First-principles data

crystal, symmetry, functional, result
C6O3N6, #14, r²SCAN+rVV10, hole self-trapping energy 0.131 eV; depth of the self-trapped hole's level 0.47 eV
Cu2Sc6O, #12, r2SCAN meta-GGA, density 4.16 g/cm³; energy above competing phases 60 meV/atom; cohesive energy 4.70 eV/atom; states at Fermi level 0.76 per eV per atom
CdHg2MgS4, #121, r²SCAN+rVV10, formation energy -0.70 eV per atom
Sc2HfO5, Cmcm, r2SCAN meta-GGA, elongation of the equilibrium shape 1.16; flatness of the equilibrium shape 1.04; share of the equilibrium shape on its main form of face 44 %; mean surface energy of the equilibrium shape 1.13 J/m²; formation energy of a 5 nm particle -3.692 eV per atom; sphericity of the equilibrium shape 0.875